tetragonal InSc4N5 [I4/m, No. 87]
functional: r²SCAN
unit-cell parameter a: 7.187 Å
length of lattice vector c: 4.536 Å
density: 5.169 g/cm³
average nearest-neighbor distance: 2.215 Å
distance from nitrogen to the closest atom in its first coordination shell: 2.202 Å
longest N bond length in the first coordination shell: 2.344 Å

monoclinic GaAlIn3N2As3 [Cm, No. 8]
functional: GGA-PBE
ΔHf: -0.14 eV/atom

PbTl2GeTe2, sheet, +1.2% uniaxial strain along a shortest lattice vector
functional: GGA-PBE
remark: doubtful
electronic DOS in a window of about ±0.2 eV centered on the Fermi energy: 0.053 states/eV per atom

InAl2P3 [P3m1]
functional: GW (G₀W₀@LDA)
calculated min. direct gap: 2.512 eV

CPb3 [Pm], -3.6% uniaxial strain along [100], other dimensions held
functional: GGA-PBEsol
average nearest-neighbor distance: 2.470 Å
distance from carbon to the closest atom in its first coordination shell: 1.286 Å
longest C bond length in the first coordination shell: 2.281 Å

cubic InCu2Ag [F-43m, No. 216]
functional: GGA-PBE
ΔHf: 0.07 eV/atom

Mo [Im-3m]
functional: GGA-PBEsol
bulk modulus K: 279 GPa
measured: bulk modulus 272.5 GPa (bcc)

orthorhombic AlB2N3 [Fmm2, No. 42]
functional: r2SCAN+rVV10
lowest zone-center optical phonon frequency (negative if imaginary): 54.43 cm-1

orthorhombic Hf2CoO5 [Cmcm, No. 63]
functional: PBE+U
largest atomic spin magnetic moment: 2.730 Bohr magnetons

tetragonal TaScPb2O6 [P4/mmm, No. 123]
functional: HSE03
calculated min. direct gap: 2.893 eV

hexagonal GaN, with the lattice vectors of AlN
functional: GGA-PBE
relative permittivity εr (electronic contribution, averaged over directions): 5.382
long-wavelength refractive index n∞ averaged over polarisation directions: 2.320
linear birefringence (e-ray index minus o-ray index): 0.019
measured: unstrained GaN (P63mc): electronic permittivity 5.35, refractive index 2.29 (300 K, infrared)

rhombohedral Hf5B4N [R-3m, No. 166]
functional: revTPSS
electronic DOS in a window of about ±0.2 eV centered on the Fermi energy: 0.381 states/eV per atom

monoclinic Zn3CdMg2O6 [Cm, No. 8], +1% biaxial (001) strain at constant perpendicular cell length
functional: GGA-PBEsol
average nearest-neighbor distance: 1.992 Å
distance from cadmium to the closest atom in its first coordination shell: 2.154 Å
longest Cd bond length in the first coordination shell: 2.176 Å

rhombohedral HgPbSe2 [R-3m, No. 166], pressure: 6 GPa
functional: GGA-PBE
V/N: 24.7 A^3/atom

monoclinic W7Ta [P2/m, No. 10]
functional: GGA-PBE
electronic DOS in a window of about ±0.2 eV centered on the Fermi energy: 0.401 states/eV per atom

trigonal Zn4Mg2SSe5 [P3m1, No. 156]
functional: GGA-PBE
unit-cell parameter a: 4.071 Å
length of lattice vector c: 20.12 Å
density: 4.238 g/cm³
average nearest-neighbor distance: 2.476 Å
distance from magnesium to the closest atom in its first coordination shell: 2.538 Å
longest Mg bond length in the first coordination shell: 2.603 Å

rhombohedral GaIn2ScO6 [R3, No. 146]
functional: DFT-LDA
V/N: 11.5 A^3/atom

AlWMo2 [P2/m], +0.8% biaxial strain in the (100) plane
functional: r²SCAN
V/N: 15.7 A^3/atom

orthorhombic GeSiO4 [Pmn2_1, No. 31], +2.4% biaxial (001) strain at constant perpendicular cell length
functional: GGA-PBEsol
average nearest-neighbor distance: 1.840 Å
distance from germanium to the closest atom in its first coordination shell: 1.871 Å
longest Ge bond length in the first coordination shell: 1.981 Å

ScGaN2 [R-3m], +0.75% uniaxial strain along [0001]
functional: GGA-PBEsol
hole conductivity effective mass (directional harmonic mean): 0.622 m_e

orthorhombic Sb2TiAlO6 [Pmm2, No. 25]
functional: HSEsol
largest atomic spin magnetic moment: 0.797 Bohr magnetons

Sn2GeSi [R3m]
functional: GGA-PBEsol
electronic DOS in a window of about ±0.2 eV centered on the Fermi energy: 0.194 states/eV per atom

orthorhombic Zn2MgS3 [Pmm2, No. 25]
functional: HSE06@PBE
calculated min. direct gap: 3.430 eV

rhombohedral Cr3Mo3Ge2 [R32, No. 155]
functional: r²SCAN
electronic DOS in a window of about ±0.2 eV centered on the Fermi energy: 0.630 states/eV per atom